Simulation summary

Calculations on samarium incorporated on the barium sublattice (Sm(Ba)) in BaO3Ti in C2221, No. 20 (multiplicity 8, Wyckoff letter c, fractional position 0.01, 0.33, 0.1) with HSE06 (remark: further charges may be stable; 4f levels left out) yield a transition level above valence band (+1/0) of 3.47 eV and a transition level below conduction band (+1/0) of 0.14 eV.
With r2SCAN+rVV10 with HSE06 band edges, we obtain for a selenium vacancy defect (Vac(Se)) in BiInSe3 in R3m, No. 160 (Wyckoff site 3a, (x, y, z) = (0, 0, 0.82), atomic chemical potentials minimizing the defect formation energy) (remark: further charges may be stable) a formation energy with Fermi level at valence band top (charge +2) of -0.14 eV and a formation energy with Fermi level at valence band top (charge 0) of 1.57 eV.